Simulation summary

Formula & System & Method & Remark & Fermi level above the 4H-SiC VBM at which charge states +1 and 0 have equal formation energy [eV] \\
\hline
interstitial carbon near the 4H-SiC(11̄00)/SiO₂ interface & in a-SiO₂, 5.1 Å from interface 2, bonded to 1 O + 1 Si for q = +2 and 1 O + 2 Si for q = -2 & HISS & one site in one model; a metastable level in HSE06; includes a wider rearrangement of the stack; the same calculation in HSE06 missed its lab check & 1.63 \\